{"compound": "quadruple perovskite CeCu3Fe4O12", "space_group": "Im-3", "method": "r2SCAN+U", "heat of formation [eV per atom]": -1.64}
{"compound": "AlBaSi", "space_group": "P-6m2", "method": "DFT (r2SCAN)", "heat of formation [eV per atom]": -0.47}